Computed values

Crystal; Symmetry; Case; Method; Remark; Result
InGa3P4; Amm2, #38; Cd_In defect, substituted fraction x = 1/4; DFT (r2SCAN); -; "lattice constant a 3.907 Å; lattice constant b 7.876 Å; lattice constant c 11.20 Å; mean distance from the doped site to its 4 nearest neighbours 2.493 Å; change in volume per atom -0.275 %"
HgHfTiAg; Cmm2, #35; -; DFT (r2SCAN); -; elastic Debye temperature 240.8 K
Y3AgIn5; P31m, #157; V_In[0] defect (12-fold site), 27-atom cell, chemical potentials of the pure elements; hybrid DFT (HSE06); doubtful: it includes the strain energy of another functional's geometry; formation energy 1.23 eV
NbPt6Ni2(100); C2/m, #12; 11.0 Å thick film; HSE12s; -; work function 5.04 eV
TiTaNi2Al2Si2; Pmm2; -; DFT (r2SCAN); doubtful: the cell and its end members may not have kept one structure; energy of mixing from TiTaNi2Al4 and TiTaNi2Si4 in the Pmm2 structure 29.06 meV/atom
RuIr2Co2; P-3m1; (10-10) surface, 6.9 Å film; DFT (r2SCAN); doubtful; work function 4.67 eV
trinickel aluminide(001); Pmmn, #59; 8.6 Å thick film; hybrid DFT (HSE06); doubtful: it includes the strain energy of another functional's geometry; surface energy 2.03 J/m2
TiCu2; P63/mmc, #194; -; r2SCAN+D3(BJ); -; "density of states within about 0.4 eV of the Fermi level 0.747 states/eV per atom; spin polarisation near the Fermi level 18.40 %; largest spin moment on one atom 1.277 μB"